Crystal	System	Method	Remark	Shortest bond length O-Zr [Å]	Longest bond length O-Zr [Å]	Bond length O-Ti (to the adsorbate) [Å]
clean monoclinic ZrO2(-111) surface	surface O atom (bonded to 2 Zr, and to Ti of the adsorbate; level with the adsorbate-free surface's top heavy atom; one of 2 alike) beside reacted TiI4 (split into I3Ti (on O and Zr) and I (on Zr)), adsorbed at an areal density of 0.75/nm²	r2SCAN+rVV10	other products may be lower	2.24	2.31	1.84